formula, symmetry, functional, result
RaNaF₃, No. 221, r2SCAN+rVV10, density ρ 6.67 g cm⁻³; signed distance to the hull of all other phases (positive above) 31 meV per atom; E_coh 4.72 eV atom⁻¹
Cd₂Br₅CN, No. 8, r2SCAN+rVV10, theoretical electronic band gap 1.8 eV
Ba2CuBi, Fm-3m, HSE06, heat of formation -0.6 eV atom⁻¹
ZrHfH, No. 67, r2SCAN, net magnetic moment μ 0.0 μB/atom